| crystal | case | functional | remark | result |
|---|---|---|---|---|
| amorphous Al2O3 with 7.2 F per nm² | surface O atom (bonded to Al, and to Si of the adsorbate; level with the adsorbate-free surface's top heavy atom) beside intact adsorbed SiF4, coverage 0.90 per nm² | HSE06 ΔSCF on r2SCAN+rVV10 geometries | its lab check passed, but had no case like this; one small patch, and a learned potential made the glass; the surface is metastable, as it has a lower form; at best metastable, as a reacted form is lower; a bond of the surface opens | O 1s XPS binding energy referred to the vacuum level of the surface before adsorption and calibrated to a single measured peak 538.48 eV; O 1s binding energy shift relative to the substrate peak 0.76 eV |
| hydroxylated monoclinic HfO₂(1̄11) surface (2.3 terminal OH/nm², 2.3 bridging OH/nm²) | O atom (bonded to H and C, and to Hf of the surface; donating an H bond to O) of intact adsorbed BuOH, surface coverage 0.76 nm⁻² | PBEsol ΔSCF on r2SCAN+rVV10 geometries | its lab check passed, but had no case like this | O 1s XPS binding energy referred to the vacuum level of the surface before adsorption and calibrated to a single measured peak 537.94 eV; O 1s binding energy shift relative to the substrate peak 2.59 eV |
| α-cristobalite SiO2(101) with 4.9 single silanols per nm² | surface O atom (bonded to H and Si, and to Mo of the adsorbate; level with the adsorbate-free surface's top heavy atom) beside the adsorbed product of the step O-MoCl2(OH)2* + H2O → O-MoCl(OH)3* + HCl (earlier: MoCl5 binds at O-H and loses Cl as HCl, then H2O replaces the grafted group's Cl with OH, releasing HCl (twice)), coverage 0.61 per nm² | HSE06 ΔSCF on r2SCAN+rVV10 geometries | its lab check passed, but had no case like this; the product may have lower forms | O 1s XPS binding energy referred to the vacuum level of the surface before adsorption and calibrated to a single measured peak 539.03 eV; O 1s binding energy shift relative to the substrate peak 1.08 eV |
| bare monoclinic ZrO2(-111) | O atom (bonded to C; one of 3 alike) of intact adsorbed Mo(CO)6, coverage 0.75 per nm² | r2SCAN ΔSCF on r2SCAN+rVV10 geometries | its lab check passed, but had no case like this | O 1s XPS binding energy referred to the vacuum level of the surface before adsorption and calibrated to a single measured peak 538.19 eV; O 1s binding energy shift relative to the substrate peak 3.04 eV; initial-state component of the O 1s binding energy shift with respect to the substrate line 2.21 eV; O 1s final-state shift vs. the substrate line 0.83 eV |
| a-InGaZnO₄ (6.9 OH/nm²) | surface O atom (bonded to Ga, and to W of the adsorbate; 0.5 Å below the adsorbate-free surface's top heavy atom) beside the adsorbed product of the step O-H* + WF6 → O-WF5* + HF, surface coverage 0.86 nm⁻² | PBEsol ΔSCF on r2SCAN+rVV10 geometries | its lab check passed, but had no case like this; one small patch, and a learned potential made the glass; the surface is metastable, as it has a lower form; the product may have lower forms | O 1s XPS binding energy referred to the vacuum level of the surface before adsorption and calibrated to a single measured peak 536.57 eV; O 1s binding energy shift relative to the substrate peak 1.93 eV |
| OH/H-terminated Si(100)-(2×1) (one of each per dimer, all OH on the same side of the dimer row) | surface O atom (bonded to 2 Si; 1.4 Å below the adsorbate-free surface's top heavy atom) beside reacted H2O2 (split into 2 × OH (on Si)), surface coverage 0.85 nm⁻² | r2SCAN ΔSCF on r2SCAN+rVV10 geometries | other products may be lower | O 1s XPS binding energy referred to the vacuum level of the surface before adsorption and calibrated to a single measured peak 535.76 eV |
| bare NiAl(110) | O atom (in C5O5W; bonded to C; one of 4 alike) of reacted W(CO)6 (split into C5O5W (on Al and Ni) and CO (on Ni)), coverage 1.08 per nm² | RPBE ΔSCF on r2SCAN+rVV10 geometries | its lab check passed, but had no case like this; other products may be lower | O 1s core-level binding energy relative to E_F (calibrated against one experimental peak) 532.35 eV |
| pristine copper (111) substrate | O atom (in Cl3MoO; bonded to Mo, and to Cu of the surface) of reacted MoOCl4 (split into Cl3MoO (on Cu) and Cl (on Cu)), surface coverage 1.14 nm⁻² | r2SCAN ΔSCF on r2SCAN+rVV10 geometries | its lab check passed, but had no case like this; other products may be lower | O 1s core-level binding energy relative to E_F (calibrated against one experimental peak) 530.61 eV |
| p(2×1)-O/Mo(110) (0.5 ML, threefold hollow) | O atom (bonded to Ru) of intact adsorbed RuO4, surface coverage 0.89 nm⁻² | RPBE ΔSCF on r2SCAN+rVV10 geometries | its lab check passed, but had no case like this; partly dissociated, with a bond stretched by over 18%; at best metastable, as a reacted form is lower; a bond of the surface opens | O 1s core-level binding energy relative to E_F (calibrated against one experimental peak) 530.46 eV |